{"formula": "HfZrO4", "sg": "Pc", "case": "La on Zr's site next to Ta on Hf's site, polar orthorhombic phase, Hf and Zr in alternate (001) planes, charge -1, spin 1/2, about C1 symmetry, nucleus: O with 1 Ta at 2.05 Å, 1 Zr at 2.15 Å and 1 Hf at 2.17 Å, 2.05 Å from the atom with the most spin", "xc": "DFT-HSE06", "¹⁷O principal hyperfine coupling constant (smallest in magnitude) [MHz]": -3.51, "intermediate-magnitude principal value of the ¹⁷O hyperfine tensor [MHz]": 7.16, "largest-magnitude principal value of the ¹⁷O hyperfine tensor [MHz]": 8.13, "core-polarization contribution to the ¹⁷O isotropic hyperfine coupling constant [MHz]": 0.94}
{"formula": "monoclinic zirconia", "case": "Sr substituting for Zr, net spin 1 μB at charge +1 and 0 μB at charge 0", "xc": "DFT-HSE06", "remark": "the same atoms are lower as another defect; the host also self-traps holes; such energies were too low in their lab check", "vertical photoionization energy for hole emission from charge state +1 [eV]": 2.30}